Simulation summary

| Formula | Symmetry | System | Functional | Result | observed |
|---|---|---|---|---|---|
| Al₂NbTi | #123 | - | r²SCAN | lattice constant a 3.984 Å; lattice constant c 4.103 Å; density 4.966 g/cm³; mean distance to the nearest neighbour 2.817 Å | - |
| MoS₆SnW | #8 | - | r2SCAN+rVV10 | lattice constant a 15.88 Å; lattice constant b 3.295 Å; lattice constant c 7.214 Å; density 5.510 g/cm³; mean distance to the nearest neighbour 2.435 Å; β of the conventional cell 109.4 ° | - |
| chalcopyrite cadmium tin arsenide | - | - | PBEsol | lattice constant a 6.103 Å; lattice constant c 12.00 Å; density 5.660 g/cm³; mean distance to the nearest neighbour 2.626 Å; shortest distance from As to its first shell of neighbours 2.624 Å; longest distance from As to its first shell of neighbours 2.632 Å | a = 6.092 Å (chalcopyrite, X-ray diffraction), density 5.72 g/cm³ (chalcopyrite) |
| Ca2AgSb | Fm-3m | - | r²SCAN | lattice constant a 7.538 Å; density 4.804 g/cm³; mean distance to the nearest neighbour 3.264 Å | - |
| Hf₂Sn | #65 | (100) in-plane biaxial strain of +2% | r²SCAN | lattice constant a 4.375 Å; lattice constant b 14.45 Å; lattice constant c 4.156 Å; density 12.03 g/cm³; mean distance to the nearest neighbour 3.024 Å; shortest distance from Hf to its first shell of neighbours 3.017 Å | - |
| Au₂B | #194 | - | PBEsol | lattice constant a 3.102 Å; lattice constant c 10.14 Å; density 15.91 g/cm³; mean distance to the nearest neighbour 2.268 Å | - |
| NaFe2BiO6 | R3 | - | r²SCAN | lattice constant a 5.377 Å; lattice constant c 13.04 Å; density 6.705 g/cm³; mean distance to the nearest neighbour 1.976 Å; mean distance from Fe to its 6 nearest neighbours 1.925 Å | - |
| AlIn₂N₄Sc | #65 | - | r²SCAN | lattice constant a 6.354 Å; lattice constant b 8.966 Å; lattice constant c 3.191 Å; density 6.532 g/cm³; mean distance to the nearest neighbour 2.188 Å; shortest distance from N to its first shell of neighbours 2.102 Å | - |
| GeSi₂ | #164 | - | r²SCAN | lattice constant a 3.895 Å; lattice constant c 9.535 Å; density 3.414 g/cm³; mean distance to the nearest neighbour 2.369 Å; shortest distance from Si to its first shell of neighbours 2.343 Å; longest distance from Si to its first shell of neighbours 2.406 Å | - |
| Hf₃Pt₂SSe₉ | #156 | uniaxially strained by +0.5% along [11̄00] | r2SCAN+rVV10 | lattice constant a 3.731 Å; lattice constant c 29.52 Å; density 7.807 g/cm³; mean distance to the nearest neighbour 2.588 Å; shortest distance from Hf to its first shell of neighbours 2.550 Å; longest distance from Hf to its first shell of neighbours 2.680 Å | - |
| Mg₃SSe₂ | #71 | (001) in-plane biaxial strain of +1% | r²SCAN | lattice constant a 3.835 Å; lattice constant b 5.434 Å; lattice constant c 11.35 Å; density 3.692 g/cm³; mean distance to the nearest neighbour 2.663 Å; shortest distance from Se to its first shell of neighbours 2.698 Å | - |
| HgTe₅Zn₄ | #119 | - | HSE06 | lattice constant a 4.397 Å; lattice constant c 31.24 Å; density 6.048 g/cm³; mean distance to the nearest neighbour 2.682 Å; shortest distance from Hg to its first shell of neighbours 2.813 Å; longest distance from Hg to its first shell of neighbours 2.813 Å | - |